Simulation summary

Calculations on C15b MgCu4Sn (ε_biax = -2% in the (001) plane) with DFT-r2SCAN yield a lowest optical phonon at the zone centre (negative if imaginary) of 78.39 cm⁻¹.
Calculations on TaWGeSi3 (space group P4mm, No. 99) (ε_biax = +1.6% in the (100) plane) with DFT-PBEsol yield a lowest optical phonon at the zone centre (negative if imaginary) of 131.0 cm⁻¹.
With DFT-PBEsol, we obtain for Hg2ZnSe3 (space group P3m1, No. 156) a lowest optical phonon at the zone centre (negative if imaginary) of 20.78 cm⁻¹.
With DFT-PBEsol, we obtain for Hf3NbCN3 (space group Pmm2, No. 25) a lowest optical phonon at the zone centre (negative if imaginary) of 109.5 cm⁻¹, an electron-phonon coupling constant λ of 0.794 and an electrons' mean free path at 300 K of 4.138 nm.
With SOGGA11, we obtain for GaAlNP (space group P3m1) (-2.25% uniaxial strain along [11-20], other dimensions held) a lowest optical phonon at the zone centre (negative if imaginary) of 56.83 cm⁻¹.
With DFT-PBEsol, we obtain for ordered Ga0.5Al0.5Bi (space group R3m, No. 160) (remark: metallic, and in good metals electrons carry most of the heat; the lattice part leaves out scattering by electrons, so may be too high) a lowest optical phonon at the zone centre (negative if imaginary) of 28.05 cm⁻¹, a mean lattice thermal conductivity at 300 K of 12.36 W/(m K), a lattice thermal conductivity across the c axis at 300 K of 12.34 W/(m K), a lattice thermal conductivity along the c axis at 300 K of 12.41 W/(m K) and a mean lattice thermal conductivity at 300 K with a single isotope of each element of 12.41 W/(m K).
With HSE12s, we obtain for SrZn2GaSi (space group I4mm, No. 107) a lowest optical phonon at the zone centre (negative if imaginary) of 89.88 cm⁻¹.
Calculations on Ta4FeCo (space group I422, No. 97) (under +1.5% shear between [110] and [001]) with DFT-PBEsol yield a lowest optical phonon at the zone centre (negative if imaginary) of 92.42 cm⁻¹.
With DFT-PBEsol, we obtain for K2YTlI6 (space group R3, No. 146) a lowest optical phonon at the zone centre (negative if imaginary) of 27.36 cm⁻¹, a mean electronic relative permittivity of 3.950, a long-wavelength refractive index (mean over directions) of 1.987 and a birefringence (extraordinary less ordinary index) of 0.004.
With DFT-r2SCAN, we obtain for YLuZr (space group P3m1, No. 156) a lowest optical phonon at the zone centre (negative if imaginary) of 39.66 cm⁻¹.
With DFT-r2SCAN, we obtain for GaAl7P8 (space group P3m1) a lowest optical phonon at the zone centre (negative if imaginary) of 47.47 cm⁻¹, a mean lattice thermal conductivity at 300 K of 57.77 W/(m K), a lattice thermal conductivity across the c axis at 300 K of 69.41 W/(m K), a lattice thermal conductivity along the c axis at 300 K of 34.48 W/(m K) and a mean lattice thermal conductivity at 300 K with a single isotope of each element of 58.24 W/(m K).
With DFT-r2SCAN, we obtain for L11 PtCu a lowest optical phonon at the zone centre (negative if imaginary) of 111.9 cm⁻¹.
With DFT-HSE06, we obtain for Sc2IrCu (space group Fm-3m, No. 225) a lowest optical phonon at the zone centre (negative if imaginary) of 107.2 cm⁻¹.
Calculations on MgPrZn (space group P-62m, No. 189) with PET-OMat-S (machine-learned potential) yield a lowest optical phonon at the zone centre (negative if imaginary) of 69.73 cm⁻¹.
Calculations on P4Te3 (space group R-3m, No. 166) (under 1.5 GPa) with rVV10 yield a lowest optical phonon at the zone centre (negative if imaginary) of 35.57 cm⁻¹.
With HSEsol, we obtain for Ta2PtPd (space group Cmmm, No. 65) a lowest optical phonon at the zone centre (negative if imaginary) of 59.34 cm⁻¹.
Calculations on GaVO4 (space group I-4, No. 82) with DFT-r2SCAN yield a lowest optical phonon at the zone centre (negative if imaginary) of 85.55 cm⁻¹.
With DFT-PBEsol, we obtain for WRuIr2 (space group P4/mmm) a lowest optical phonon at the zone centre (negative if imaginary) of 92.57 cm⁻¹, a resistivity from phonons at 300 K (in the basal plane) of 11.42 μΩ cm, a resistivity from phonons at 300 K (along c) of 9.736 μΩ cm, an electron-phonon coupling constant λ of 0.314 and an electrons' mean free path at 300 K of 11.58 nm.
With vdW-DF-C09, we obtain for NbSiP (space group P4/nmm, No. 129) a lowest optical phonon at the zone centre (negative if imaginary) of 111.2 cm⁻¹.
With DFT-HSE06, we obtain for BaCu2As2 (space group P4/nmm) a lowest optical phonon at the zone centre (negative if imaginary) of 67.63 cm⁻¹.
With DFT-PBEsol, we obtain for Si5C (space group P3m1, No. 156) (ε_biax = -0.8% in the (0001) plane) a lowest optical phonon at the zone centre (negative if imaginary) of 95.02 cm⁻¹.
Calculations on Ag3AsO4 (space group P-43n, No. 218) (ε_biax = +1% in the (001) plane) with DFT-PBEsol yield a lowest optical phonon at the zone centre (negative if imaginary) of -40.73 cm⁻¹.
Calculations on La3SbBiAs (space group C2/c, No. 15) (under 1 GPa) with PET-MAD-S 1.6 (machine-learned potential) yield a lowest optical phonon at the zone centre (negative if imaginary) of 63.42 cm⁻¹.
Calculations on CaScCo2Pb2 (space group P-3m1, No. 164) with DFT-PBEsol yield a lowest optical phonon at the zone centre (negative if imaginary) of 79.51 cm⁻¹.